Relaxed structures from a DFT study of the gas-phase oxidative addition Ir(EtCp)(CO) + CH3CH2I → Ir(C2H5)(EtCp)I(CO)

They can include metastable forms and fragments. Learned potentials proposed many of the starting structures.

A free molecule (10 C, 14 H, 1 I, 1 Ir and 1 O atoms, singlet), relaxed in ωB97X-D3(BJ):
27
pbc="F F F"
Ir -0.152 0.135 -0.599
C 0.875 0.371 -2.426
H 1.792 -0.233 -2.328
H 0.301 -0.085 -3.245
C 1.217 1.819 -2.771
H 0.31 2.426 -2.924
H 1.805 2.312 -1.979
H 1.809 1.875 -3.701
C -2.027 -1.779 2.307
H -2.523 -1.575 1.345
H -2.432 -2.721 2.705
H -2.291 -0.979 3.016
C -0.518 -1.888 2.112
H -0.287 -2.733 1.446
H -0.019 -2.099 3.075
C 0.117 -0.654 1.536
C 1.381 -0.62 0.817
H 2.007 -1.486 0.605
C 1.68 0.736 0.504
H 2.56 1.09 -0.032
C 0.58 1.542 0.93
H 0.509 2.626 0.846
C -0.362 0.673 1.606
H -1.298 0.99 2.064
C -1.593 0.96 -1.434
O -2.477 1.475 -1.944
I -0.965 -2.18 -1.53

The reactants' complex (10 C, 14 H, 1 I, 1 Ir and 1 O atoms, triplet), relaxed in ωB97X-D3(BJ):
27
pbc="F F F"
Ir -0.072 -0.369 0.806
C -0.821 -1.235 -2.838
H -1.505 -0.667 -2.188
H -1.096 -2.299 -2.768
H -0.984 -0.918 -3.879
C 0.632 -1.008 -2.423
H 1.302 -1.596 -3.075
H 0.913 0.047 -2.583
C 0.932 -1.367 -0.992
C 0.318 -2.404 -0.215
H -0.484 -3.06 -0.553
C 0.969 -2.47 1.054
H 0.721 -3.154 1.865
C 1.941 -1.436 1.102
H 2.602 -1.216 1.939
C 1.927 -0.755 -0.165
H 2.591 0.054 -0.467
C -1.669 -0.328 1.749
O -2.659 -0.375 2.341
C -0.186 3.188 2.053
H 0.642 3.819 1.699
H 0.217 2.194 2.305
H -0.599 3.636 2.972
C -1.28 3.072 1.008
H -1.681 4.046 0.702
H -2.105 2.428 1.335
I -0.564 2.172 -0.784
